First-principles data

r2SCAN gives a neutral Ti vacancy (V_Ti) in gamma-TiCu (Ti-rich limit) (remark: ends as Cu on Ti's site beside a vacancy of Cu) a formation energy E_f of 2.43 eV. r²SCAN+rVV10 with HSE06 band edges predicts that Ge at the As position (Ge_As) in monoclinic SiAs [C2/m, No. 12] (4i Wyckoff site with reduced coordinates (0.33, 0, 0.33)) has a (0/-1) charge transition level above the VBM of 0.28 eV and a (0/-1) charge transition level below the CBM of 1.25 eV. r²SCAN with HSE06 band edges gives N at the O position (N_O) in Bi2Mo3O12 [P2_1/c, No. 14] (4e Wyckoff site, (x, y, z) = (0.38, 0.21, 0.43)) (remark: further charges may be stable) a spectral width of the emission at T = 300 K (e⁻ capture, initial q = 0) of 0.64 eV. r2SCAN predicts that ZrVP (001) [Pnma, No. 62] (Zr termination above P) has a change in distance of the outermost Zr atoms from the slab midplane on relaxation of -0.09 Å. r2SCAN gives CaZn3(CO3)4 (10-11) [R32, No. 155] (2 O termination above Zn and, on the other side, O termination above O and C) a mean E_surf of 0.48 J/m², an energy of occupied surface states above the valence band maximum of 0.39 eV and a directionally averaged mean tensile surface stress f of 2.1 N/m. r²SCAN with HSE06 band edges predicts that a Mo-on-Sm antisite (Mo_Sm) in RbSmMo2O8 [Pbcn, No. 60] has a no-phonon line energy for hole trapping by the defect in charge state 0 of 2.98 eV, a lattice relaxation energy for hole capture by the 0 charge state of 0.73 eV, a mean phonon energy Eph for capture of a hole by the 0 charge state of 86 meV, a classical barrier ΔEb for non-radiative hole capture in the 0 charge state of 1.72 eV, a vertical emission energy for radiative hole capture by the 0 state of 2.24 eV and a 300 K emission peak width (FWHM) for capture of a VBM hole by the 0 charge state of 0.61 eV. r2SCAN gives Sc7Si2Te2 (001) [Imm2, No. 44] (Te termination above 2 Sc) a WF of 3.63 eV. r²SCAN+rVV10 with HSE06 band edges predicts that Al at the Zn position (Al_Zn) in stannite Cu2ZnSiTe4 [I-42m, No. 121] (growth conditions most conducive to defect formation) (remark: further charges may be stable) has a defect formation energy at mid-gap of 0.69 eV. r²SCAN+rVV10 gives ordered CuGaTe1.5S0.5 (20-1) [C2, No. 5] (Cu termination above S, from the bulk band edges) a valence band maximum below the vacuum level of 4.95 eV. r²SCAN with HSE06 band edges gives a H vacancy (V_H) in Cs3B6H12Se4Br [P6_3mc, No. 186] (6c site (0.43, 0.57, 0.8), in equilibrium with the host's decomposition products) a charge-state +1 formation energy (EF at the VB maximum) of -0.26 eV, a charge-state 0 formation energy (EF at the VB maximum) of 1.87 eV and a charge-state -1 formation energy (EF at the VB maximum) of 6.03 eV. r2SCAN gives MnPd7 (110) [Cmmm, No. 65] (Pd termination above Pd, Pd and Mn) a WF of 4.72 eV. HSE06 predicts that the (10-12) surface of LaCuZnP2 [P3m1] (ending in P over LaCu, from the bulk band edges) has a valence band maximum below the vacuum level of 3.92 eV. r2SCAN predicts that orthorhombic perovskite YGaO3 (001) (O termination above 2 O and Y, from the bulk band edges) has a valence band maximum below the vacuum level of 6.24 eV. r²SCAN+rVV10 predicts that CuHg2InSe4 [Cm, No. 8] has a heat of formation of -0.36 eV/atom. r2SCAN gives the (010) surface of DyP5 [P21/m] (ending in half a plane of DyP over P, from the bulk band edges) (remark: 4f levels left out) a CBM depth below vacuum of 4.50 eV. r2SCAN predicts that Mn2Sb3Te (001) [Pm, No. 6] (Te termination above Mn and, on the other side, Sb termination above Mn) has a mean E_surf of 0.49 J/m² and a directionally averaged mean tensile surface stress f of 1.3 N/m.